Simulation summary

Task: estimate the RPBE result for cobalt interstitial at an ⟨a⟩ edge dislocation with (0001) glide plane in cobalt (P6$_3$/mmc, No. 194) (b = 1/3⟨11-20⟩, ξ ∥ ⟨1-100⟩, gliding on (0001), periodic images of the defect 8.7 Å apart along the line).
Answer: distance from the dislocation core center to the most stable site 1.7 Å and ΔV/V (Voronoi) of its most favorable site in the clean core 3.9 %